Simulation summary

Formula, Symmetry, System, Method, IP [eV]
K2AgVSe4, Fddd, "(100)-oriented surface, 5.9 Å thick", HISS, 4.42
SrRu2O6, P63/mcm, "(10-11)-oriented surface, 4.1 Å thick", mBEEF, 6.01